[DFT (PBE)] GaB5N5P [P3m1], -2.4% biaxial strain parallel to (0001): strain-induced change in total energy = 17.07 meV atom⁻¹, average in-plane stress (σ_xx + σ_yy)/2 (tensile > 0) = -14.17 GPa
[GFN1-xTB (tight binding)] tungsten(IV) sulfide, ultrathin sheet, biaxial in-plane strain ε = +2%: strain-induced change in total energy = 9.962 meV atom⁻¹, mean normal membrane stress (tension positive) = 2.585 N/m